crystal & functional & dopant drive-in [nm] & sheet rho [Ω/sq] & slope of the dopant profile at the junction [nm/decade] & electrically active surface concentration [10¹⁹ cm⁻³] \\
\hline
25 nm thick Si layer doped with 4×10²⁰ cm⁻³ As on a substrate with 3×10¹⁷ cm⁻³ B after annealing for 0.0015 s at 1250 °C with the interstitial concentration multiplied by 5 & VASP (LDA) & 2.74 & 216 & 0.389 & 27.0 \\